{"formula": "Ag1 O2 Tl1", "sg": "R-3m, #166", "case": "(11-20) face, 3.4-Å-thick slab", "xc": "LDA", "conduction band minimum below the vacuum level [eV]": 5.44}
{"formula": "monoclinic double perovskite Sr2InNbO6", "case": "Ge-for-Nb substitution, 1 of 4 replaced", "xc": "r2SCAN", "cell length a [Å]": 5.714, "lattice parameter b [Å]": 5.737, "lattice parameter c [Å]": 9.895, "⟨d_NN⟩ (dopant site, 6-fold coordination) [Å]": 1.909, "ΔV_atom/V_atom [%]": -1.280}
{"formula": "Mo1 Pt4 Si6 V1", "sg": "Pm, #6", "case": "neutral N in an interstitial position, 24-atom simulation cell, with respect to the elemental phases", "xc": "r2SCAN", "energy of formation [eV]": 1.43}
{"formula": "Ni1 Rh2 Ta1", "sg": "P4/mmm, #123", "case": "neutral vacant Rh site, supercell of 32 atoms", "xc": "optPBE-vdW", "density of electronic states g(E) within roughly 0.4 eV on either side of the Fermi level [states/eV per atom]": 0.650}
{"formula": "rutile-type RuO2", "case": "Zr-for-Ru substitution, with 12.5% zirconium", "xc": "r2SCAN", "density of electronic states g(E) within roughly 0.4 eV on either side of the Fermi level [states/eV per atom]": 0.590}
{"formula": "BaV3O8", "sg": "P21/m", "case": "Ru substituting for V (site 2 of 3), 1 in 12", "xc": "r2SCAN", "net spin magnetization integrated over the cell [μ_B]": 3}
{"formula": "Ga1 Sb1", "case": "Rh-for-Ga substitution, 1 of 16 replaced", "xc": "r²SCAN+D3(BJ)", "substitutional energy [eV]": 1.39}
{"formula": "Pd2 Te3", "sg": "R-3, #148", "case": "neutral vacant Pd site (8-fold site), in the palladium-rich limit, using a cell of 40 atoms", "xc": "rev-vdW-DF2", "remark": "doubtful: it includes the strain energy of another functional's geometry", "energy of formation [eV]": 0.17}
{"formula": "Cu2HgGeS3Te", "sg": "Cm", "case": "(010) surface, 4.0 Å film", "xc": "PBEsol", "calculated direct band gap [eV]": 1.315}
{"formula": "C3 Ta3 W1", "sg": "R3m, #160", "xc": "MACE-MPA-0 (machine-learned potential)", "volume per atom [A^3/atom]": 12.0}
{"formula": "Sc6As4TeS", "sg": "C2/m", "xc": "HSE12s", "volume per atom [A^3/atom]": 20.7}
{"formula": "chalcopyrite BeGeN2", "case": "(110) face, 7.4-Å-thick slab", "xc": "HSE06", "mean nearest-neighbor separation [Å]": 1.722, "vertical distance between the film's topmost and bottommost nuclei [Å]": 5.923, "smallest interatomic separation [Å]": 1.612}
{"formula": "tetragonal perovskite KNbO3", "case": "Eu-for-K substitution, 1 of 6 replaced", "xc": "r2SCAN", "remark": "doubtful", "net spin magnetization integrated over the cell [μ_B]": 6.733, "largest on-site spin moment [μ_B]": 6.702}
{"formula": "Mg2PdBi", "sg": "P4/mmm", "case": "neutral Pd vacancy, 32-atom cell", "xc": "HSE06", "density of electronic states g(E) within roughly 0.4 eV on either side of the Fermi level [states/eV per atom]": 0.304}
{"formula": "La2 Li1 Mo1 O6", "sg": "P2_1/c, #14", "case": "N-for-O substitution (site 2 of 3), 1 of 24 replaced", "xc": "HSE06", "net spin magnetization integrated over the cell [μ_B]": 3, "largest on-site spin moment [μ_B]": 0.563}
{"formula": "Ba1 Mo6 Te6", "sg": "P-6, #174", "case": "In-for-Mo substitution (site 1 of 2), 1 of 12 replaced", "xc": "LDA", "calculated largest energy gap near the Fermi level [eV]": 0.416, "calculated energy separation between the highest filled and lowest empty states [eV]": 0.000}
{"formula": "Fe3Ge", "sg": "Pm-3m", "case": "Ni substituting for Ge, 1 in 8", "xc": "r2SCAN", "cell length a [Å]": 3.643, "⟨d_NN⟩ (dopant site, 12-fold coordination) [Å]": 2.562, "ΔV_atom/V_atom [%]": -1.871}
{"formula": "Hf3TaS4Se4", "sg": "Cm", "case": "neutral Se-on-S antisite (site 2 of 4), 24-atom cell", "xc": "HSE06+D3(BJ)", "density of electronic states g(E) within roughly 0.4 eV on either side of the Fermi level [states/eV per atom]": 0.209}
{"formula": "Cd1 S12 Ta5", "sg": "P3, #143", "case": "two widely spaced dopants", "xc": "rev-vdW-DF2", "remark": "doubtful: it includes the strain energy of another functional's geometry", "E_int of the pair (< 0 for attraction) [eV]": -0.967}
{"formula": "Ga2 Pd9 Ta1", "sg": "P4/mmm, #123", "xc": "rev-vdW-DF2", "density of electronic states g(E) within roughly 0.4 eV on either side of the Fermi level [states/eV per atom]": 0.496}
{"formula": "Y6SbTe3S2", "sg": "C2/m", "case": "neutral Te vacancy (site 1 of 2), 36-atom cell", "xc": "r²SCAN+SOC", "density of electronic states g(E) within roughly 0.4 eV on either side of the Fermi level [states/eV per atom]": 0.437}
{"formula": "In3Te", "sg": "P4/mmm", "xc": "BLYP", "remark": "doubtful", "density of electronic states g(E) within roughly 0.2 eV on either side of the Fermi level [states/eV per atom]": 0.253}
{"formula": "In1 Lu2 N5 Sc2", "sg": "C2, #5", "xc": "r2SCAN", "volume per atom [A^3/atom]": 12.5}
{"formula": "Cd3 Mg1 O6 Zn2", "sg": "R3, #146", "case": "Ag-for-Cd substitution, 1 of 12 replaced", "xc": "LDA", "net spin magnetization integrated over the cell [μ_B]": 1, "largest on-site spin moment [μ_B]": 0.316}
{"formula": "MgNi2In", "sg": "P63/mmc", "case": "(10-10) surface, 3.7 Å film", "xc": "r²SCAN+rVV10", "density of electronic states g(E) within roughly 0.2 eV on either side of the Fermi level [states/eV per atom]": 0.772}
{"formula": "Mg1 Te1", "sg": "Pmmn, #59", "case": "(010) face, 7.0-Å-thick slab", "xc": "SCAN+rVV10", "conduction band minimum below the vacuum level [eV]": 3.19}
{"formula": "Ag7 Cu1", "sg": "P-1, #2", "xc": "GAM", "remark": "doubtful: the k-mesh, or the interpolation on it, may be too coarse", "density of electronic states g(E) within roughly 0.4 eV on either side of the Fermi level [states/eV per atom]": 0.243}
{"formula": "Ca2CrN3", "sg": "P-1", "case": "Mg substituting for Ca (site 1 of 2), 1 in 12", "xc": "LDA", "calculated energy separation between the highest filled and lowest empty states [eV]": 0.664}
{"formula": "O1 Sr2 Te1", "sg": "Cmcm, #63", "xc": "r2SCAN", "calculated energy band gap [eV]": 2.03}
{"formula": "D019 WIr3", "sg": "P6_3/mmc, #194", "case": "Co-for-Ir substitution, 1 of 18 replaced", "xc": "PBEsol", "density of electronic states g(E) within roughly 0.4 eV on either side of the Fermi level [states/eV per atom]": 0.584}
{"formula": "O3 Ti1 Zn1", "sg": "P-1, #2", "case": "(001) face, 10.0-Å-thick slab", "xc": "LDA", "surface energy σ [J/m^2]": 0.72}
{"formula": "Au2 Ca2 Zn1", "sg": "P4/mbm, #127", "case": "(100) face, 7.3-Å-thick slab", "xc": "PBEsol+D3", "remark": "doubtful", "density of electronic states g(E) within roughly 0.2 eV on either side of the Fermi level [states/eV per atom]": 0.631}